Calculations on trigonal InSbNAs [P3m1, #156] with DFT-PBE yield a crystal density of 5.783 g cm⁻³, a mean nearest-neighbor separation of 2.371 angstrom, a lattice parameter a of 4.166 angstrom, a c of 6.219 angstrom and a mean Sb-site bond distance (CN = 3) of 2.420 angstrom. With PBE+D3(BJ), we obtain for trigonal MoSTe [P-3m1, #164] (ε_biax = +1.5% in the (0001) plane) a volume of 21 A^3/atom.